First-principles data

We ran r²SCAN on HSE06 geometries on a Pt substitutional on Si (Pt_Si) in zinc-blende Si0.5Ge0.5 (an ordered alloy, charge +1, spin 1/2, about C3v symmetry, nucleus: Ge with 4 Si at 2.40 Å, 6.01 Å from the atom with the most spin, mean of 3 alike) (remark: sensitive to the k-mesh) and found that its local spin population from Voronoi analysis is 0.027 electrons.